First-principles data

| Compound | Space group | Case | Method | Result |
|---|---|---|---|---|
| Pb6SnSSe6 | Cm | neutral Se vacancy (site 2 of 6), 42-atom cell | r2SCAN | average nearest-neighbor outward relaxation at the defect site -0.114 Å; maximum host-atom displacement Δr_max 0.195 Å |
| Sr2HfS4 | Pbam | (1 0 0) facet, 14.6 Å film | PBEsol | surface energy σ 0.86 J m-2 |
| Ag2TeI4 | I4/m | - | WC | calculated bandgap 1.34 eV |
| PdAl5 | I4/mcm | Sn_{Al} center (9-fold site), 1 in 40 | PBEsol | density of states N(E) averaged over approximately E_F ± 0.4 eV 0.266 states/eV per atom |